Simulation summary

[r²SCAN] BiSnO2Br (space group Fmm2): hole mass (harmonic mean over directions) = 1.539 m_e
[GGA-PBEsol] Pt4Pd4Bi intermetallic (space group I4/mmm), (100) surface plane, thickness t = 8.5 Å (remark: doubtful: the average over energy may be far from the value at the Fermi level itself, and can even change the other way): density of states within about 0.2 eV of the Fermi level = 1.171 states/eV per atom
[LDA] BaPd3Ga4 (space group P4/mmm), neutral Ba interstitial, 32-atom cell: density of states within about 0.4 eV of the Fermi level = 0.466 states/eV per atom
[GGA-PBEsol] Mg2Pt9Sb (magnesium platinum antimonide) (space group P4/mmm): density of states within about 0.4 eV of the Fermi level = 0.600 states/eV per atom
[GGA-PBEsol] In4Ga3As7 (indium gallium arsenide) (space group P1), neutral V_{In} defect (site 4 of 4), 28-site supercell, all Δμ = 0 relative to the elemental phases: formation energy = 2.99 eV
[r²SCAN] (100)-oriented ordered GaP0.2Sb0.8 surface (space group Imm2), thickness t = 6.3 Å: surface energy = 0.61 J/m2
[PET-OMat-S (machine-learned potential)] K8Na3Tl13 intermetallic (space group R-3m): elastic constant C44 = 8.83 GPa, Poisson's ratio (Hill average) = 0.286
[optB88-vdW] RhAl5 intermetallic (space group I4/mcm): density of states within about 0.4 eV of the Fermi level = 0.333 states/eV per atom
[HISS] CaRh2Ge2 (space group P4/nmm), neutral Rh vacancy (4-fold site), 30-atom cell: density of states within about 0.4 eV of the Fermi level = 0.326 states/eV per atom
[r²SCAN] Ti2Rh9Zn (space group P4/mmm), neutral Ti-on-Zn antisite, 48-atom cell: density of states within about 0.4 eV of the Fermi level = 0.832 states/eV per atom
[HSE06] (010)-oriented ordered In0.5Ga0.5P0.75As0.25 surface (space group Cm), thickness t = 8.1 Å: calculated band gap = 2.28 eV
[HSE06] Mg2Al2S2Se3, neutral V_{Se} defect (6-fold site) in a sheet, periodic cell with 36 atoms: ionization potential = 3.21 eV